DFT results

DFT (r2SCAN) predicts that O substituting for N (site 2 of 8) in Mg3ZnSi4N8 (P1) (6.25% O) has a cell length a of 4.993 Å, a b-axis length of 5.262 Å, a unit-cell edge length c of 6.480 Å, an average distance from the impurity site to the 2 nearest atoms of 1.727 Å and a per-atom volume change ΔV/V$_0$ of 1.283 %. DFT-PBEsol predicts that AuBa$_2$Mg (P4/mmm) has a lowest zone-centre optic mode frequency (negative when imaginary) of 51.13 cm^-1.